Computed values

derived from HSE06, and from the study of self-trapping (r2SCAN, with the carrier's self-interaction removed) gives trigonal K₃TmV₂O₈ (potassium thulium vanadium oxide) in P-3m1, trigonal (remark: 4f levels left out) a computed band gap E_g less the depth of the STH state of 3.10 eV.

derived from HSE06, and from the study of self-trapping (r2SCAN, with the carrier's self-interaction removed) gives cubic BaI₂ (barium iodide) in Fm-3m, cubic a computed band gap E_g less the depth of the STH state of 2.62 eV.